Formula & Space group & Theory & Shear modulus G [GPa] & Tensile modulus [GPa] \\
\hline
TbFeSi & P4/nmm, tetragonal & DFT (PBEsol) & 56 & 143 \\
TlBiO2 & C2/c & DFT (r2SCAN) & 12 & 29 \\
PbBe2Si2O7 & Pmn21 & DFT (r2SCAN) & 56 & 136 \\
NaY3C2 & P6_3/mmc, hexagonal & DFT (r2SCAN) & 16 & 42 \\
Th4RhSn4 & P-43m, cubic & DFT (r2SCAN) & 26 & 71 \\
Li2Pd3Be2 & I4/mmm, tetragonal & DFT (r2SCAN) & 46 & 112 \\
Ba3AlTe4Br & I4/mcm, tetragonal & r2SCAN+rVV10 & 20 & 50 \\
Y3Ni2RhAs3 & Cmcm, orthorhombic & DFT (r2SCAN) & 49 & 130 \\